DFT results

We ran r2SCAN meta-GGA on an O vacancy near the interface of amorphous SiO2 on amorphous InGaZnO4 (5.6 Å into the amorphous SiO2 from interface 1, at a site bonded to 2 Si) (remark: one site in one model; one charge is only metastable; a lower state of another sort isn't counted; not converged with the cell's size; the same calculation in HSE06 missed its lab check) and found that its (+2/+1) charge transition level above the VBM of amorphous InGaZnO₄ is 2.42 eV.